Simulation summary

monoclinic Ti1 V4 W1(31-2) slab (space group No. 12) | r²SCAN | work function: 4.76 eV
Sc3SbTe2 (space group Cmcm), (311) surface | r2SCAN+rVV10 | work function: 3.02 eV
tetragonal Pd3 Pt2(105) slab (space group No. 139) | PBEsol | work function: 5.55 eV
ZrFeSb (space group F-43m), (210) surface | r²SCAN | work function: 3.77 eV
TmRuZn (space group Imma), (101) surface | r²SCAN | work function: 2.70 eV
orthorhombic B1 Be1 Mo2(120) slab (space group No. 38) | r²SCAN | work function: 4.28 eV
LaCo8Si5 (space group I4/mcm), (100) surface | r²SCAN | work function: 3.74 eV
orthorhombic Si3 Ta2 V3(321) slab (space group No. 72) | r²SCAN | work function: 4.27 eV
tetragonal Ge2 Mn2 Y1(001) slab (space group No. 139) | r²SCAN | work function: 3.13 eV
tetragonal Hf4 N4 Ta1(100) slab (space group No. 87) | PBEsol | work function: 3.16 eV
Fe3GaAl2 (space group Pmmm), (110) surface | r²SCAN | work function: 4.48 eV
V-phase Ti4Ni4Si7(312) slab, non-spin-polarized | r²SCAN | work function: 4.47 eV
tetragonal As1 Cu1 Si1 Zr1(102) slab (space group No. 129) | r²SCAN | work function: 4.18 eV
ZrPdSi (space group Pnma), (210) surface | PBEsol | work function: 4.33 eV
tetragonal Al1 Au4 Cu5(121) slab (space group No. 83) | r²SCAN | work function: 4.93 eV
tetragonal As1 Sr2(100) slab (space group No. 139) | r²SCAN | work function: 2.55 eV